orthorhombic TiHf₂Si₆ [C222] by DFT-PBEsol => energy of formation -0.6 eV/atom
trigonal Sc₂Ge₂Se₅ [P3̄m1] by DFT-r2SCAN (remark: doubtful: it includes the strain energy of another functional's geometry) => energy of formation -1.1 eV/atom
tetragonal NaBiO₂ [P4mm] by PBE+D3(BJ) => energy of formation -1.3 eV/atom
orthorhombic Sc₂CrPdSi₃ [Pnma] by DFT-PBE => energy of formation -0.6 eV/atom
tetragonal Cd₂CrMoO₈ [I4̄m2] by DFT-r2SCAN (remark: doubtful) => energy of formation -1.8 eV/atom
Re2SSe3 [P3m1] by r²SCAN+rVV10 (remark: doubtful: it includes the strain energy of another functional's geometry) => energy of formation -0.2 eV/atom
cubic CsPbCl3 [Pm-3m] by DFT-PBEsol => energy of formation -1.5 eV/atom
monoclinic Ge₄WSnO₈ [P2/m] by DFT-PBE (remark: doubtful: it includes the strain energy of another functional's geometry) => energy of formation -1.3 eV/atom
orthorhombic Zr₂GeSiO₈ [Pmmm] by SevenNet-l3i5 (machine-learned potential) => energy of formation -2.6 eV/atom
rhombohedral SiGe [R3m] by DFT-PBEsol (remark: doubtful: it includes the strain energy of another functional's geometry) => energy of formation 0.0 eV/atom
orthorhombic TiNbRh₄Al₂ [Pmm2] by DFT (LDA) (remark: doubtful: it includes the strain energy of another functional's geometry) => energy of formation -0.6 eV/atom
ThRu2Si2 [I4/mmm] by AM05 => energy of formation -1.0 eV/atom